transition-state theory on rev-vdW-DF2//r2SCAN+rVV10 predicts that the reaction N-[C6H12BO2]* + MoO2Cl2 → N-MoOCl2(O[C6H12BO2])* at a full inhibitor layer of pinacolborane (bound by HBpin + H* → BC6H12O2* + H2; 1.7 per nm²) on amorphous Si3N4 with 4.3 NH2 and 4.3 NH per nm² (1.16 nm² cell, gas at 10 Pa) (remark: not checked against measurements; its edge-sharing tetrahedra may be unusually reactive; one patch of a glass that a learned potential made; the product can fall back, so it assumes a further step that takes 1 s; the slab has a lower form; with estimated vibrations) has a log10 of the net rate per site in s⁻¹ at 250 °C, ignoring competing reactions of -10.3, a log10 of the net rate per site in s⁻¹ at 400 °C, ignoring competing reactions of -11.2 and a log10 of the net rate per site in s⁻¹ at 550 °C, ignoring competing reactions of -11.8.
transition-state theory on rev-vdW-DF2//r2SCAN+rVV10 predicts that the reaction AsH3 → AsH2* + H* (with the H going to the surface's O) on amorphous HfO2 with 6.7 OH/nm² (A = 1.19 nm², P = 10 Pa) (remark: this method missed its lab check on sticking probabilities; a by-product's leaving isn't counted; one patch of a glass that a learned potential made; other bonds change too; the product can fall back, so it assumes a further step that takes 1 s) has a log10 of the net rate per site in s⁻¹ at 150 °C, ignoring competing reactions of -16.3, a log10 of the net rate per site in s⁻¹ at 250 °C, ignoring competing reactions of -15.5, a log10 of the net rate per site in s⁻¹ at 350 °C, ignoring competing reactions of -14.9 and a log10 of the net rate per site in s⁻¹ at 450 °C, ignoring competing reactions of -14.4.
transition-state theory on ωB97M-V//r2SCAN+rVV10 predicts that the reaction O-H* + HfCl4 → O-HfCl3* + HCl at a full inhibitor layer of acetic acid (bound by AcOH + OH* → C2H3O2* + H2O; 5.4 per nm²), less one molecule per cell, on amorphous Al2O3 with 7.2 OH/nm² (A = 1.11 nm², P = 10 Pa) (remark: not checked against measurements; one patch of a glass that a learned potential made; the reference layer relaxed to a lower form; the slab has a lower form; with estimated vibrations) has a log10 of the net rate per site in s⁻¹ at 150 °C, ignoring competing reactions of -10.0, a log10 of the net rate per site in s⁻¹ at 250 °C, ignoring competing reactions of -5.6 and a log10 of the net rate per site in s⁻¹ at 350 °C, ignoring competing reactions of -2.6.
transition-state theory on optB88-vdW//r2SCAN+rVV10 predicts that the reaction O-H* + Ru(tmm)(CO)3 → O-Ru(CO)3(tmm·H)* (Ru(tmm)(CO)3 = tricarbonyl(trimethylenemethane)ruthenium) at a full inhibitor layer of acetylacetone (enol) (bound by Hacac + OH* → C5H7O2* + H2O; 3.0 per nm²) on hydroxylated monoclinic ZrO2(-111), with 4.5 bridging OH per nm² (1.33 nm² cell, gas at 10 Pa) (remark: not checked against measurements; from a constrained structure, not a true saddle; the final products' energy is unknown; with estimated vibrations) has a log10 of the net rate per site in s⁻¹ at 150 °C, ignoring competing reactions of -34.7, a log10 of the net rate per site in s⁻¹ at 250 °C, ignoring competing reactions of -28.2 and a log10 of the net rate per site in s⁻¹ at 350 °C, ignoring competing reactions of -23.7.
transition-state theory on HSE06-D3(BJ)//r2SCAN+rVV10 predicts that the reaction O-[C4H12NSi]* + Ru(EtCp)(NC4H4) → O-Ru(NC4H4)* + [C4H12NSi]EtCp (Ru(EtCp)(NC4H4) = (ethylcyclopentadienyl)(pyrrolyl)ruthenium) at a full inhibitor layer of bis(dimethylamino)dimethylsilane (bound by SiMe2(NMe2)2 + H* → SiC4H12N* + C2H7N; 0.7 per nm²) on methylated a-SiO2 (SiOCH model) with 2.8 Si-CH3 and 1.4 OH per nm² (A = 1.45 nm², P = 10 Pa) (remark: not checked against measurements; a higher saddle may lie on the way; no saddle was found; one patch of a glass that a learned potential made; the products lie above the transition state; the slab may have a lower form; with estimated vibrations) has a log10 of the net rate per site in s⁻¹ at 150 °C, ignoring competing reactions of -41.8, a log10 of the net rate per site in s⁻¹ at 250 °C, ignoring competing reactions of -32.9 and a log10 of the net rate per site in s⁻¹ at 350 °C, ignoring competing reactions of -27.0.
transition-state theory on rev-vdW-DF2//r2SCAN+rVV10 gives the reaction RuO4 → RuO3* + O* at a full inhibitor layer of HCOOH (bound by HCOOH → CHO2* + ½ H2; 6.7 per nm²), less one molecule per cell, on clean (111) surface of copper (A = 1.48 nm², P = 10 Pa) (remark: not checked against measurements; from a constrained structure, not a true saddle; its electronic state is in doubt; the inhibitors move aside, over an unknown barrier; the product can fall back, so it assumes a further step that takes 1 s; with estimated vibrations) a log10 of the net rate per site in s⁻¹ at 150 °C, ignoring competing reactions of 0.2, a log10 of the net rate per site in s⁻¹ at 250 °C, ignoring competing reactions of 0.3 and a log10 of the net rate per site in s⁻¹ at 350 °C, ignoring competing reactions of 0.4.
transition-state theory on optB88-vdW//r2SCAN+rVV10 gives the reaction [C5H4N]* + Hf(NEtMe)4 → NEtMe* + [C5H4N]Hf(NEtMe)3* (Hf(NEtMe)4 = tetrakis(ethylmethylamido)hafnium) at a full inhibitor layer of pyridine (bound by pyridine → C5H4N* + ½ H2; 4.7 per nm²), less one molecule per cell, on bare W(110) (1.48 nm² cell, gas at 10 Pa) (remark: not checked against measurements; from a constrained structure, not a true saddle; the product can fall back, so it assumes a further step that takes 1 s; with estimated vibrations) a log10 of the net rate per site in s⁻¹ at 150 °C, ignoring competing reactions of -34.3, a log10 of the net rate per site in s⁻¹ at 250 °C, ignoring competing reactions of -31.6 and a log10 of the net rate per site in s⁻¹ at 350 °C, ignoring competing reactions of -29.8.
transition-state theory on rev-vdW-DF2//r2SCAN+rVV10 predicts that the reaction RuO4 → Ru* + O* + O* + O* + O* on bare Mo(110) (1.12 nm² cell, gas at 10 Pa) (remark: this method missed its lab check on sticking probabilities) has a log10 of the net rate per site in s⁻¹ at 150 °C, ignoring competing reactions of -17.4, a log10 of the net rate per site in s⁻¹ at 250 °C, ignoring competing reactions of -11.4, a log10 of the net rate per site in s⁻¹ at 350 °C, ignoring competing reactions of -7.4 and a log10 of the net rate per site in s⁻¹ at 450 °C, ignoring competing reactions of -4.4.
transition-state theory on rev-vdW-DF2//r2SCAN+rVV10 gives the reaction [C2H5O]* + MoO2Cl2 → Cl* + [C2H5O]MoO2Cl at a full inhibitor layer of ethanol (bound by EtOH + OH* → C2H5O* + H2O; 4.7 per nm²), less one molecule per cell, on amorphous Ta2O5 with 4.7 OH per nm² (1.27 nm² cell, gas at 10 Pa) (remark: not checked against measurements; in the adsorbed product the ligand only bridges to the surface; no saddle was found; one patch of a glass that a learned potential made; the products lie above the transition state; the slab has a lower form; with estimated vibrations) a log10 of the net rate per site in s⁻¹ at 250 °C, ignoring competing reactions of 3.8, a log10 of the net rate per site in s⁻¹ at 400 °C, ignoring competing reactions of 2.9 and a log10 of the net rate per site in s⁻¹ at 550 °C, ignoring competing reactions of 2.2.
transition-state theory on r2SCAN+rVV10 gives the reaction Ru(PhEt)(Et-chd) → Ru(PhEt)* + Et-chd* (Ru(PhEt)(Et-chd) = (1-ethyl-1,4-cyclohexadiene)(ethylbenzene)ruthenium) at a full inhibitor layer of aniline (bound by aniline → C6H6N* + ½ H2; 4.5 per nm²), less one molecule per cell, on TiN (100), bare (A = 1.78 nm², P = 10 Pa) (remark: not checked against measurements; a by-product's leaving isn't counted; a higher saddle may lie on the way; from a constrained structure, not a true saddle; its electronic state is in doubt; with estimated vibrations) a log10 of the net rate per site in s⁻¹ at 150 °C, ignoring competing reactions of -22.2, a log10 of the net rate per site in s⁻¹ at 250 °C, ignoring competing reactions of -18.2 and a log10 of the net rate per site in s⁻¹ at 350 °C, ignoring competing reactions of -15.5.
transition-state theory on optB88-vdW//r2SCAN+rVV10 predicts that the reaction RuO4 → RuO3* + O* at a full inhibitor layer of 3-hexyne (bound by hexyne → C6H9* + ½ H2; 3.2 per nm²) on clean (0001) surface of ruthenium (A = 1.57 nm², P = 10 Pa) (remark: not checked against measurements; from a constrained structure, not a true saddle; its electronic state is in doubt; the adsorbed precursor is ionized, so this holds only at about one per cell; the top may be a constrained point on the way into the layer; with estimated vibrations) has a log10 of the net rate per site in s⁻¹ at 150 °C, ignoring competing reactions of 4.3, a log10 of the net rate per site in s⁻¹ at 250 °C, ignoring competing reactions of 4.3 and a log10 of the net rate per site in s⁻¹ at 350 °C, ignoring competing reactions of 4.2.
transition-state theory on r2SCAN+rVV10 predicts that the reaction O-H* + MoO2Cl2 → O-MoO2Cl* + HCl at a full inhibitor layer of butanethiol (bound by BuSH + OH* → C4H9S* + H2O; 2.7 per nm²), less one molecule per cell, on amorphous TiO2 with 4.1 OH/nm² (A = 1.46 nm², P = 10 Pa) (remark: not checked against measurements; one patch of a glass that a learned potential made; with estimated vibrations) has a log10 of the net rate per site in s⁻¹ at 250 °C, ignoring competing reactions of 1.9, a log10 of the net rate per site in s⁻¹ at 400 °C, ignoring competing reactions of 2.0 and a log10 of the net rate per site in s⁻¹ at 550 °C, ignoring competing reactions of 1.5.